First-principles data

compound; space group; theory; result
ordered MgIn1.75Ga0.25; No. 2; r²SCAN; "average Mg Bader charge 1.41 e; average In Bader charge -0.72 e; average Ga Bader charge -0.62 e"
aminosuccinic acid; No. 4; r²SCAN+rVV10; effective mass of electrons 3.90 m₀
C9H11AlN2; No. 12; r²SCAN+rVV10 shifted to the HSE06 gap; "direct absorption edge (α = 1 μm⁻¹) 3.95 eV; computed absorption onset energy minus bandgap 0.11 eV; direct absorption edge (α = 10 μm⁻¹) 4.02 eV; absorption coefficient at 589 nm from direct transitions 0.00 per μm; η_max of an ideal 0.5 μm thick solar cell (direct transitions only) 0.0 %"
Cs2CaNb2O7; No. 139; HSE; "computed smallest direct gap 3.57 eV; computed Eg^SOC 2.89 eV"
Na2MnTi2Te6; No. 12; r²SCAN+rVV10; density of states at the Fermi level with spin-orbit coupling 0.27 per eV per atom
NiPtCuGa; No. 47; r²SCAN; "elastic stiffness C44 104 GPa; elastic stiffness C55 91.5 GPa; elastic stiffness C66 113 GPa"
SrCa5S6; C2/m; HSE; "computed smallest direct gap 4.03 eV; computed Eg^SOC 3.39 eV"
cobalt diperchlorate; No. 148; r²SCAN+rVV10; "elastic stiffness C11 64.4 GPa; elastic stiffness C12 15.1 GPa; elastic stiffness C13 12.0 GPa; elastic stiffness C33 31.0 GPa; elastic stiffness C44 23.2 GPa; elastic stiffness C14 -1.0 GPa"
Mg2RuAl; No. 99; r²SCAN; "bandwidth of hyperbolic dispersion 0.00 eV; average interband ε₂ between 800 and 2500 nm 16"
Ba7BiSe5; No. 63; r²SCAN+rVV10; "Ba 5p electron count per atom (filled states) 6.0; EF-referenced center of mass of the occupied Ba 5p partial DOS -14.36 eV; Bi 6s electron count per atom (filled states) 1.8; EF-referenced center of mass of the occupied Bi 6s partial DOS -10.10 eV; Bi 6p electron count per atom (filled states) 4.9; EF-referenced center of mass of the occupied Bi 6p partial DOS -1.61 eV"
L12 LuAl3; Pm-3m; r²SCAN; "CIE L* 83; CIE 1976 a* coordinate -2; yellowness (b*) 0.00; C* (CIELAB color) 2"
Cr4Al8Si3; P-1; r²SCAN; "average Bader volume per Cr atom 16.5 Å^3; average Bader volume per Al atom 11.1 Å^3; average Bader volume per Si atom 18.1 Å^3"